Within DFT (r2SCAN), Zr₃Nb₂Si₃ (P6₃/mcm) is found to have a G of 90 GPa and a modulus of elasticity of 226 GPa.